Simulation summary

Mo on Ru's site in amorphous Ru50Ta50, mean over sites by PBEsol on r2SCAN geometries (remark: the same calculation in r2SCAN missed its lab check; a learned potential made the glass; only 1 site gave a value; sites were chosen for an easy hop of the host's atom) → E_a(vacancy hop) − E_a(Ru self-hop), from barrier difference minus vacancy binding -0.26 eV
Ge substituting for Ru in amorphous Ru80P20, site-averaged by PBEsol on r2SCAN geometries (remark: the same calculation in r2SCAN missed its lab check; a learned potential made the glass; sites were chosen for an easy hop of the host's atom) → E_a(vacancy hop) − E_a(Ru self-hop), from barrier difference minus vacancy binding -0.55 eV